{"compound": "Ga8Pt6Ge", "space_group": "R-3", "method": "PBEsol", "remark": "without LO-TO splitting", "ω_max(Γ) [cm-1]": 231}
{"compound": "Co2PtNi", "space_group": "I4/mmm", "method": "r2SCAN", "volume per atom [Å³/atom]": 12}
{"compound": "MoTaS3Se", "space_group": "P3m1", "system": "neutral antisite molybdenum on the sulfur sublattice (site 3 of 6), relative to the pure elements, supercell of 36 atoms", "method": "rVV10", "defect formation enthalpy ΔH_f [eV]": 4.1}
{"compound": "ZnN6", "space_group": "P1", "system": "neutral zinc vacancy, 28-atom supercell, Zn-rich conditions", "method": "PBEsol", "remark": "doubtful: it relaxed to a cell whose proportions differ from the given one's by over 8%", "defect formation enthalpy ΔH_f [eV]": 4.7}
{"compound": "Sc5Si2Te", "space_group": "Fmmm", "system": "neutral antisite silicon on the tellurium sublattice, 32-atom supercell", "method": "HSE06", "density of electronic states g(E) within roughly 0.4 eV on either side of the Fermi level [states/eV per atom]": 0.896}
{"compound": "Zn3Ni2Pd", "system": "thin (110)-oriented layer, approx. thickness 8 Å, Pt instead of the outermost Ni", "method": "r2SCAN", "workfunction [eV]": 4.7}
{"compound": "AlTlLi2Se4", "space_group": "I-4", "system": "neutral selenium vacancy, relative to the pure elements, supercell of 32 atoms", "method": "PBEsol", "defect formation enthalpy ΔH_f [eV]": 1.9}
{"compound": "Mg2Sc6C", "space_group": "Fm-3m", "system": "N substituting for C, 1 in 4", "method": "TM", "density of electronic states g(E) within roughly 0.4 eV on either side of the Fermi level [states/eV per atom]": 1.066}